Simulation summary

Calculations on the (101) facet of Fe3 Pt2 [I4/mmm, no. 139] with DFT-r2SCAN yield an E$_{vac}$ − E$_F$ of 4.29 eV.

With r2SCAN+rVV10, we obtain for the (010) facet of samarium tribromide [Cmcm, no. 63] (remark: 4f levels left out) an ionisation energy of 7.12 eV.

With r2SCAN+rVV10, we obtain for Ge2 Mn1 Se4 [R$\bar{3}$m, no. 166] an average volume per atom of 21.8 A^3/atom.

Calculations on the (001) facet of Nb1 Se2 Ta3 [P4mm, no. 99] with RPBE yield a hydrogen adsorption energy calculated with the RPBE functional of 0.41 eV.

With DFT-r2SCAN, we obtain for the neutral Va$_{O}$ defect in Ca5 Ir3 O12 [P$\bar{6}$2m, no. 189] (O-rich) a defect formation energy of 3.52 eV.

Calculations on Ni6GaTe2 [I-4m2] with DFT-r2SCAN yield a modulus of rigidity (G) of 41 GPa and a Young modulus of 111 GPa.

With DFT-r2SCAN, we obtain for the (1$\bar{1}$0) facet of Al7 Bi1 Gd8 O24 [P$\bar{1}$, no. 2] a surface energy γ of 1.21 J m⁻².

Calculations on the Na$_{i}$ defect in Gd3 O24 Y13 [P1, no. 1] with DFT-r2SCAN yield a binding energy for single-Na insertion of -2.57 eV, an insertion voltage for a single Na atom of -2.57 V, an excess volume of the cell with one added Na atom over the pristine cell of 7.2 Å³ and a change in the cell's net magnetic moment due to a single sodium interstitial of -1 μB.